DFT results

DFT-PBEsol run on Sr2Pt3LiAs4 [P-4m2, tetragonal] finished: bulk modulus B0 = 97 GPa
PET-OMAD-S (machine-learned potential) run on Hf6MoSi [Pm-3, cubic] finished: bulk modulus B0 = 117 GPa
MACE-MPA-0 (machine-learned potential) run on cubic CsCdCl3 finished: bulk modulus B0 = 26 GPa
DFT-r2SCAN run on Co5RuAl6 [Cmmm, orthorhombic] finished: bulk modulus B0 = 202 GPa